Computed values

With transition-state theory on optB88-vdW//r2SCAN+rVV10, we obtain for the reaction Mo(NtBu)2(NMe2)* + H2 → MoH(NtBu)2* + HNMe2 (with further changes of bonds) on amorphous TiO₂ surface with 4.1 OH groups per nm² after bis(tert-butylimido)bis(dimethylamido)molybdenum reacts with O-H* to form O-Mo(NtBu)2(NMe2)* and release dimethylamine (1.46 nm² cell, gas at 10 Pa) (remark: not checked against measurements; one patch of a glass that a learned potential made; other bonds change too; the precursor's own reaction is doubtful) a log10 of the net rate per site in s⁻¹, ignoring competing reactions (150 °C) of -3.2, a log10 of the net rate per site in s⁻¹, ignoring competing reactions (250 °C) of -2.2, a log10 of the net rate per site in s⁻¹, ignoring competing reactions (350 °C) of -1.6 and a log10 of the net rate per site in s⁻¹, ignoring competing reactions (450 °C) of -1.1.
With transition-state theory on optB88-vdW//r2SCAN+rVV10, we obtain for the reaction RuO4 → RuO4* (between the inhibitors) at a full inhibitor layer of 1-hexyne (bound by BuCCH → C6H9* + ½ H2; 6.3 per nm²), less one molecule per cell, on clean Ru(0001) surface (1.57 nm² cell, gas at 10 Pa) (remark: not checked against measurements; from a constrained structure, not a true saddle; the adsorbed precursor is ionized, so this holds only at about one per cell; the top may be a constrained point on the way into the layer; with estimated vibrations) a log10 of the net rate per site in s⁻¹, ignoring competing reactions (150 °C) of 4.3, a log10 of the net rate per site in s⁻¹, ignoring competing reactions (250 °C) of 4.1 and a log10 of the net rate per site in s⁻¹, ignoring competing reactions (350 °C) of 2.0.
Calculations on the reaction O-[C3H9Si]* + Ta(NtBu)(NMe2)3 → O-Ta(NtBu)(NMe2)2* + [C3H9Si]NMe2 (Ta(NtBu)(NMe2)3 = (tert-butylimido)tris(dimethylamido)tantalum) at a full inhibitor layer of (dimethylamino)trimethylsilane (bound by SiMe3(NMe2) + H* → SiC3H9* + C2H7N; 2.8 per nm²) on amorphous SiO2 with 4.1 OH per nm² (1.45 nm² cell, gas at 10 Pa) with transition-state theory on r2SCAN+rVV10 (remark: not checked against measurements; from a constrained structure, not a true saddle; one patch of a glass that a learned potential made; the slab has a lower form; with estimated vibrations) yield a log10 of the net rate per site in s⁻¹, ignoring competing reactions (150 °C) of -28.9, a log10 of the net rate per site in s⁻¹, ignoring competing reactions (250 °C) of -24.1 and a log10 of the net rate per site in s⁻¹, ignoring competing reactions (350 °C) of -20.9.
With transition-state theory on rev-vdW-DF2//r2SCAN+rVV10, we obtain for the reaction Ru(cymene)(chd) → Ru(cymene)* + chd* (Ru(cymene)(chd) = (1,3-cyclohexadiene)(p-cymene)ruthenium) at a full inhibitor layer of acetic acid (bound by AcOH → C2H3O2* + ½ H2; 5.6 per nm²), less one molecule per cell, on pristine TiN(100) (1.78 nm² cell, gas at 10 Pa) (remark: not checked against measurements; from a constrained structure, not a true saddle; the final products' energy is unknown; with estimated vibrations) a log10 of the net rate per site in s⁻¹, ignoring competing reactions (150 °C) of -58.2, a log10 of the net rate per site in s⁻¹, ignoring competing reactions (250 °C) of -47.5 and a log10 of the net rate per site in s⁻¹, ignoring competing reactions (350 °C) of -40.3.
Calculations on the reaction Ru(tmm)(CO)3 → Ru(tmm)(CO)2* + CO* (Ru(tmm)(CO)3 = tricarbonyl(trimethylenemethane)ruthenium) at a full inhibitor layer of 1,2,4-triazole (bound by triazole → C2H2N3* + ½ H2; 5.4 per nm²), less one molecule per cell, on clean Cu(111) surface (1.48 nm² cell, gas at 10 Pa) with transition-state theory on optB88-vdW//r2SCAN+rVV10 (remark: not checked against measurements; a spectator ligand has slipped on or left its metal; from a constrained structure, not a true saddle; the inhibitors move aside, over an unknown barrier; the product can fall back, so it assumes a further step that takes 1 s; with estimated vibrations) yield a log10 of the net rate per site in s⁻¹, ignoring competing reactions (150 °C) of -22.5, a log10 of the net rate per site in s⁻¹, ignoring competing reactions (250 °C) of -20.8 and a log10 of the net rate per site in s⁻¹, ignoring competing reactions (350 °C) of -19.5.
Calculations on the reaction Ru(PhEt)(Et-chd·H)* + H2 → RuH(PhEt)(Et-chd·H)* + H* (with that H on an atom that held the fragment) on amorphous HfO₂ (6.7 OH/nm²) after the reaction O-H* + Ru(PhEt)(Et-chd) → O-Ru(PhEt)(Et-chd·H)* (1.19 nm² cell, gas at 10 Pa) with transition-state theory on r2SCAN+rVV10 (remark: not checked against measurements; a lower path may exist; one patch of a glass that a learned potential made; the precursor's own reaction is doubtful; the product can fall back, so it assumes a further step that takes 1 s; with estimated vibrations) yield a log10 of the net rate per site in s⁻¹, ignoring competing reactions (150 °C) of -23.1, a log10 of the net rate per site in s⁻¹, ignoring competing reactions (250 °C) of -20.7, a log10 of the net rate per site in s⁻¹, ignoring competing reactions (350 °C) of -19.0 and a log10 of the net rate per site in s⁻¹, ignoring competing reactions (450 °C) of -17.9.
Calculations on the reaction [C6H5N]H* + Ru(EtCp)2 → [C6H5N]Ru(EtCp)* + EtCpH (Ru(EtCp)2 = bis(ethylcyclopentadienyl)ruthenium) at a full inhibitor layer of aniline (bound by aniline + OH* → C6H6N* + H2O; 2.7 per nm²), less one molecule per cell, on a-MoO₃ surface (4.1 OH nm⁻²) representing the native oxide of molybdenum (1.46 nm² cell, gas at 10 Pa) with transition-state theory on HSE06-D3(BJ)//r2SCAN+rVV10 (remark: not checked against measurements; one patch of a glass that a learned potential made; other bonds change too; with estimated vibrations) yield a log10 of the net rate per site in s⁻¹, ignoring competing reactions (150 °C) of -20.6, a log10 of the net rate per site in s⁻¹, ignoring competing reactions (250 °C) of -16.9 and a log10 of the net rate per site in s⁻¹, ignoring competing reactions (350 °C) of -14.4.
With transition-state theory on rev-vdW-DF2//r2SCAN+rVV10, we obtain for the reaction [C7H5O2]* + Hf(NMe2)4 → NMe2* + [C7H5O2]Hf(NMe2)3* (Hf(NMe2)4 = tetrakis(dimethylamido)hafnium) at a full inhibitor layer of benzoic acid (bound by PhCOOH → C7H5O2* + ½ H2; 2.0 per nm²) on clean W(110) surface (1.48 nm² cell, gas at 10 Pa) (remark: not checked against measurements; with estimated vibrations) a log10 of the net rate per site in s⁻¹, ignoring competing reactions (150 °C) of -27.8, a log10 of the net rate per site in s⁻¹, ignoring competing reactions (250 °C) of -23.8 and a log10 of the net rate per site in s⁻¹, ignoring competing reactions (350 °C) of -21.0.
Calculations on the reaction N-H* + SiHCl3 → N-SiHCl2* + HCl on amorphous Si₃N₄, surface groups: 4.3 NH₂/nm² + 4.3 NH/nm² (1.16 nm² cell, gas at 10 Pa) with transition-state theory on HSE06-D3(BJ)//r2SCAN+rVV10 (remark: r2SCAN+rVV10 missed its lab check on sticking probabilities; a lower path may exist; an adduct forms first, over the path's highest saddle; includes a surface proton's move; its edge-sharing tetrahedra may be unusually reactive; one patch of a glass that a learned potential made; the adsorbed by-product has given its proton to another atom; the slab has a lower form) yield a log10 of the net rate per site in s⁻¹, ignoring competing reactions (150 °C) of 2.9, a log10 of the net rate per site in s⁻¹, ignoring competing reactions (250 °C) of 2.3, a log10 of the net rate per site in s⁻¹, ignoring competing reactions (350 °C) of 1.8 and a log10 of the net rate per site in s⁻¹, ignoring competing reactions (450 °C) of 1.5.
With transition-state theory on r2SCAN+rVV10, we obtain for the reaction Ru(chd)(CO)3 → RuC9H8O3* (in which its C bonds to the surface's O; Ru(chd)(CO)3 = tricarbonyl(1,3-cyclohexadiene)ruthenium) on disordered RuO₂/Ru(0001) with 3.8 OH nm⁻², a stand-in for ruthenium's native oxide (1.57 nm² cell, gas at 10 Pa) (remark: this method missed its lab check on sticking probabilities; a lower, reacted state exists; one patch of a glass that a learned potential made; the product can fall back, so it assumes a further step that takes 1 s) a log10 of the net rate per site in s⁻¹, ignoring competing reactions (150 °C) of 2.4, a log10 of the net rate per site in s⁻¹, ignoring competing reactions (250 °C) of -1.1, a log10 of the net rate per site in s⁻¹, ignoring competing reactions (350 °C) of -3.5 and a log10 of the net rate per site in s⁻¹, ignoring competing reactions (450 °C) of -5.2.
Calculations on the reaction Ru(tmm)(CO)3 → Ru(tmm)(CO)2* + CO (Ru(tmm)(CO)3 = tricarbonyl(trimethylenemethane)ruthenium) at a full inhibitor layer of butylphosphonic acid (bound by BuPO3H2 + OH* → PC4H10O3* + H2O; 4.7 per nm²) on amorphous Ta2O5 with 4.7 OH per nm² (1.27 nm² cell, gas at 10 Pa) with transition-state theory on optB88-vdW//r2SCAN+rVV10 (remark: not checked against measurements; a structure isn't fully relaxed; from a constrained structure, not a true saddle; one patch of a glass that a learned potential made; other bonds change too; the final products' energy is unknown; the inhibitors move aside, over an unknown barrier; the slab has a lower form; with estimated vibrations) yield a log10 of the net rate per site in s⁻¹, ignoring competing reactions (150 °C) of -109.8, a log10 of the net rate per site in s⁻¹, ignoring competing reactions (250 °C) of -89.0 and a log10 of the net rate per site in s⁻¹, ignoring competing reactions (350 °C) of -74.8.
Calculations on the reaction MoF4(μ-O)* + H2 → MoHF3(μ-O)* + HF on Si(100)-(2×1), with one H on each dimer atom, carrying the product of MoOF4 → MoOF4* (with new covalent bonds, with further changes of bonds) (1.18 nm² cell, gas at 10 Pa) with transition-state theory on HSE06-D3(BJ)//r2SCAN+rVV10 (remark: not checked against measurements; a higher saddle may lie on the way; other bonds change too; the precursor's own reaction is doubtful; the saddle may be that of another motion) yield a log10 of the net rate per site in s⁻¹, ignoring competing reactions (150 °C) of -6.1, a log10 of the net rate per site in s⁻¹, ignoring competing reactions (250 °C) of -4.0, a log10 of the net rate per site in s⁻¹, ignoring competing reactions (350 °C) of -2.6 and a log10 of the net rate per site in s⁻¹, ignoring competing reactions (450 °C) of -1.5.